{"formula": "calcium titanate-type magnesium aluminate", "xc": "PET-OMAD-S (machine-learned potential)", "energy relative to the Fd-3m phase [meV per atom]": 81.56}
{"formula": "Cu2In", "sg": "Cmcm, #63", "xc": "r²SCAN+SOC", "remark": "doubtful", "energy relative to the Fd-3m phase [meV per atom]": 45.38}